Q: What does HSE06 give for tetragonal ordered Ba0.5Sr0.5O (P4/mmm, #123)?
A: The K0 is 82 GPa.

Task: estimate the PET-OMAD-S (machine-learned potential) result for orthorhombic Ba2AuSe (Cmcm, #63).
Answer: K0 31 GPa

Task: estimate the EAM (force field) result for trigonal Co4PdNi (P3m1, #156).
Answer: K0 174 GPa

Task: estimate the PBEsol result for orthorhombic Ba6Au3AsP2 (Immm, #71).
Answer: K0 43 GPa

Task: estimate the PET-MAD-S 1.6+D3(BJ) (machine-learned potential) result for orthorhombic Cd2ZnSeTe2 (Cmc21, #36).
Answer: K0 46 GPa

Q: What does HISS give for orthorhombic Sc4CSeS2 (Cmmm, #65)?
A: The K0 is 116 GPa.

Task: estimate the EAM (force field) result for tetragonal WMo6 (I4/mmm, #139).
Answer: K0 276 GPa

Task: estimate the PBEsol result for tetragonal ordered Ga0.5Al0.5Sb (I-42d, #122).
Answer: K0 53 GPa

Task: estimate the PET-OMat-S (machine-learned potential) result for tetragonal NbVCo2 (P4/mmm, #123).
Answer: K0 178 GPa

Q: What does PBEsol give for orthorhombic NbPtPd4 (Cmmm, #65)?
A: The K0 is 223 GPa.

Q: What does r²SCAN+D3(BJ) give for trigonal Sb4TeSe3Br4 (P3m1, #156)?
A: The K0 is 21 GPa.

Q: What does HISS give for tetragonal CaY2AlO (P4/mmm, #123)?
A: The K0 is 80 GPa.

Task: estimate the r²SCAN result for orthorhombic Sc2ZrNiCu2Ga3 (Amm2, #38).
Answer: K0 121 GPa

Q: What does MEAM (force field) give for orthorhombic Mn7CrCo (Fmm2, #42)?
A: The K0 is 147 GPa.

Q: What does PBEsol give for hexagonal BaPtO3 (P63mc, #186)?
A: The K0 is 70 GPa.

Q: What does EAM (force field) give for monoclinic Co3PtCu8Al2 (Pm, #6)?
A: The K0 is 122 GPa.

Task: estimate the SevenNet-0 (machine-learned potential) result for hexagonal Ni5Si (P-62m, #189).
Answer: K0 194 GPa

Q: What does PBEsol give for rhombohedral AgCu3 (R-3m, #166)?
A: The K0 is 149 GPa.

Task: estimate the EAM (force field) result for Ti6W3CoNi2 (Cmmm).
Answer: K0 164 GPa

Q: What does PBEsol give for monoclinic VNi5 (C2/m, #12)?
A: The K0 is 240 GPa.

Task: estimate the HSE06 result for TaRhCu4 (F-43m).
Answer: K0 201 GPa

Task: estimate the MACE-MPA-0+D3(BJ) (machine-learned potential) result for orthorhombic Mg2Cd2ZnS5 (Imm2, #44).
Answer: K0 62 GPa

Task: estimate the r²SCAN+D3(BJ) result for SiGe3S8 (P1).
Answer: K0 17 GPa

Task: estimate the PET-OMat-S (machine-learned potential) result for PtGeSb (P21/c).
Answer: K0 107 GPa